compound  case  method  remark  result
amorphous In-Ga-Zn oxide (In:Ga:Zn = 3:1:1)  In atom (bonded to 6 O; 3.94 Å from the defect) at interstitial H (charge -1; as a hydroxyl; nearest metals Ga at 2.4 Å, Ga at 2.4 Å, In at 3.0 Å, In at 3.0 Å and Zn at 3.3 Å)  HSE06 on r2SCAN geometries  such values missed their lab check, which had only other elements; a learned potential made the glass; metals trap two of the electrons, and in HSE06 such forms are almost never as stable as charge +1; includes a lasting rearrangement of the glass  quadrupole coupling C_Q of ¹¹⁵In 210 MHz
amorphous In-Ga-Zn oxide (In:Ga:Zn = 2:1:3)  In atom (bonded to 5 O; 3.05 Å from the defect) at an O vacancy (charge +2; the missing O was bonded to 2 In and 1 Zn; nearest metals Zn at 2.3 Å, In at 2.3 Å, In at 2.8 Å, In at 3.1 Å and In at 3.2 Å)  LAK on r2SCAN geometries  such values missed their lab check, which had only other elements; a learned potential made the glass  quadrupole coupling C_Q of ¹¹⁵In 274 MHz
amorphous In-Ga oxide (In:Ga = 2:1)  In atom (bonded to 5 O; to 6 O without the defect; 2.39 Å from the defect) at an O vacancy (charge +2; the missing O was bonded to 3 In and 1 Ga; nearest metals In at 2.4 Å, Ga at 2.5 Å, In at 2.5 Å, In at 2.6 Å and Ga at 3.3 Å)  HSE06 on r2SCAN geometries  such values missed their lab check, which had only other elements; a learned potential made the glass; includes a lasting rearrangement of the glass  quadrupole coupling C_Q of ¹¹⁵In 380 MHz
amorphous oxide of In and Ga in the atomic ratio 1:2  In atom (bonded to 5 O; 2.78 Å from the defect) at an O vacancy holding one H (charge -1; as H on metal; the missing O was bonded to 1 In and 2 Ga; nearest metals Ga at 1.5 Å, In at 1.6 Å, Ga at 2.3 Å, Ga at 3.3 Å and In at 3.4 Å)  LAK on r2SCAN geometries  such values missed their lab check, which had only other elements; a learned potential made the glass; metals trap two of the electrons, and in HSE06 such forms are almost never as stable as charge +1  quadrupole coupling C_Q of ¹¹⁵In -102 MHz
amorphous indium gallium zinc oxide with an atomic ratio of In:Ga:Zn = 3:2:1  In atom (bonded to 5 O; to 6 O without the defect; 2.21 Å from the defect) at an O vacancy (charge +2; the missing O was bonded to 1 In and 2 Ga; nearest metals In at 2.2 Å, Ga at 2.4 Å, Ga at 3.2 Å, In at 3.7 Å and Ga at 3.8 Å)  HSE06 on r2SCAN geometries  such values missed their lab check, which had only other elements; a learned potential made the glass  quadrupole coupling C_Q of ¹¹⁵In 351 MHz
amorphous oxide of In and Zn in the atomic ratio 5:1  In atom (bonded to 5 O at 2.08 to 2.15 Å), defect-free, quenched sample 3  r2SCAN with semicore states  such values missed their lab check, which had only other elements; a learned potential made the glass; the sign means little, as η is near 1  quadrupole coupling C_Q of ¹¹⁵In 133 MHz
amorphous indium gallium zinc oxide with an atomic ratio of In:Ga:Zn = 2:3:1  In atom (bonded to 5 O at 2.04 to 2.38 Å), defect-free, quenched sample 5  LAK on r2SCAN geometries  such values missed their lab check, which had only other elements; a learned potential made the glass; the sign means little, as η is near 1  quadrupole coupling C_Q of ¹¹⁵In -239 MHz
amorphous indium gallium zinc oxide with an atomic ratio of In:Ga:Zn = 4:1:1  In atom (neighbours O at 2.07, 2.14, 2.14, 2.17 and 2.26 Å; nearest metal In at 3.25 Å; 2.89 Å from the defect) at interstitial H (charge +1; as a hydroxyl; nearest metals Ga at 2.7 Å, In at 2.7 Å, In at 2.8 Å, In at 2.9 Å and In at 3.0 Å)  DFT (r2SCAN)  such values missed their lab check, which had only other elements; a learned potential made the glass; includes a lasting rearrangement of the glass  quadrupole coupling C_Q of ¹¹⁵In -256 MHz; field-gradient asymmetry η 0.82
amorphous oxide of In and Ga in the atomic ratio 3:1  In atom (bonded to 6 O; 3.97 Å from the defect) at an O vacancy (charge 0; the missing O was bonded to 2 In and 1 Ga; nearest metals In at 1.9 Å, In at 2.1 Å, Ga at 2.1 Å, In at 3.4 Å and In at 3.5 Å)  HSE06 on r2SCAN geometries  such values missed their lab check, which had only other elements; a learned potential made the glass; it may ionize in a larger cell  quadrupole coupling C_Q of ¹¹⁵In 157 MHz
amorphous oxide of In and Zn in the atomic ratio 2:1  In atom (bonded to 6 O at 2.06 to 2.40 Å), defect-free, quenched sample 5  r2SCAN with semicore states  such values missed their lab check, which had only other elements; a learned potential made the glass; the sign means little, as η is near 1  quadrupole coupling C_Q of ¹¹⁵In 244 MHz
amorphous indium gallium zinc oxide with an atomic ratio of In:Ga:Zn = 10:1:1  In atom (bonded to 5 O at 2.00 to 2.31 Å), defect-free, quenched sample 7  LAK on r2SCAN geometries  such values missed their lab check, which had only other elements; a learned potential made the glass  quadrupole coupling C_Q of ¹¹⁵In -349 MHz
amorphous In-Zn oxide (In:Zn = 1:1)  In atom (bonded to 5 O; 3.43 Å from the defect) at interstitial H (charge +1; as a hydroxyl; nearest metals Zn at 2.5 Å, Zn at 2.5 Å, In at 2.7 Å, In at 3.0 Å and In at 3.0 Å)  DFT (r2SCAN)  such values missed their lab check, which had only other elements; a learned potential made the glass  quadrupole coupling C_Q of ¹¹⁵In -127 MHz; field-gradient asymmetry η 0.19
amorphous In2O3  In atom (bonded to 5 O; to 4 O without the defect; 2.64 Å from the defect) at interstitial H (charge +1; as a hydroxyl; nearest metals In at 2.6 Å, In at 2.7 Å, In at 3.1 Å, In at 3.3 Å and In at 3.4 Å)  DFT (r2SCAN)  such values missed their lab check, which had only other elements; a learned potential made the glass; includes a lasting rearrangement of the glass  quadrupole coupling C_Q of ¹¹⁵In -263 MHz; field-gradient asymmetry η 0.57
amorphous In-Zn oxide (In:Zn = 1:2)  In atom (bonded to 5 O at 2.09 to 2.22 Å), defect-free, quenched sample 3  LAK on r2SCAN geometries  such values missed their lab check, which had only other elements; a learned potential made the glass  quadrupole coupling C_Q of ¹¹⁵In 113 MHz
amorphous oxide of In and Ga in the atomic ratio 1:1  In atom (bonded to 5 O at 2.01 to 2.51 Å), defect-free, quenched sample 6  LAK on r2SCAN geometries  such values missed their lab check, which had only other elements; a learned potential made the glass  quadrupole coupling C_Q of ¹¹⁵In -249 MHz